(001)-oriented UMn4P2 surface [P42/mnm], 8.9 Å thin film | hybrid DFT (HSE06) (remark: doubtful) | theoretical bandgap 0.00 eV
(100)-oriented Ca2Pd2Bi surface [C2/c], 9.7 Å thin film | hybrid DFT (HSE06) (remark: doubtful: this k-mesh is coarse for a metal) | EA 2.39 eV
(100)-oriented InGa2As2Sb surface [I-4m2], 8.4 Å thin film | hybrid DFT (HSE06) | EA 3.79 eV
PdAuO2 [P63/mmc], Pd_Au^{×}, 32-atom host supercell | PBEsol+DMFT | largest long-lived d-shell local moment in the paramagnetic state 0.631 Bohr magnetons | maximum equal-time d-shell moment 1.292 Bohr magnetons
YWO4 [Cmmm], (010) surface, 10.3 Å film | DFT-PBEsol | theoretical bandgap 0.00 eV
Ga3Al3N4P2 [P-4m2], Se_P, sublattice concentration 1/8 | DFT (r2SCAN) | a-axis lattice constant 3.404 Å | lattice constant c 14.11 Å | average distance from the dopant site to its 4 nearest neighbors 2.424 Å | per-atom volume change ΔV/V_0 0.711 %
orthorhombic ZnSiN2 [Pna21] | MVS | theoretical widest gap in the density of states around E_F 4.191 eV | theoretical energy separation between the highest filled and lowest empty states 4.191 eV
Pd2Ni2Zn3 [R-3m], (110) surface, 10.5 Å film | DFT-PBEsol | average nearest-neighbour interatomic distance 2.419 Å | film thickness measured between the outermost atomic centers 9.862 Å | shortest interatomic contact 2.308 Å
Sr3Au4Al2 [C2/m], (010) surface, 9.1 Å film | DFT (LDA) | vacuum work function 2.91 eV
(11-20)-oriented Hf2CSn surface [R3m], 4.9 Å thin film | hybrid DFT (HSE06) | theoretical bandgap 0.00 eV
Cs2CaCl2IBr [Cmcm] | PET-OMAD-S (machine-learned potential) | formation energy -2.11 eV per atom
CoPtNiSi6 [P3m1], neutral Ni vacancy, 36-atom cell | LAK | DOS near E_F (about ±0.4 eV) 0.207 states/eV per atom
Ta7Cr6, (10-11) thin film, t ≈ 8 Å, outermost Cr atoms replaced with W | WC | DOS near E_F (about ±0.2 eV) 1.127 states/eV per atom
KInTe2 [I4/mcm], Te_i^{×}, supercell size: 32 atoms, reference: pure elements | SevenNet-0 (machine-learned potential) (remark: doubtful) | formation energy 0.76 eV
W2Mo13 [P-1] | MACE-MPA-0 (machine-learned potential) (remark: without LO-TO splitting) | maximum zone-center phonon frequency (no LO-TO splitting) 241 cm-1
(010)-oriented In2Ga2N3As surface [Cm], 8.5 Å thin film | DFT (r2SCAN) | EA 4.53 eV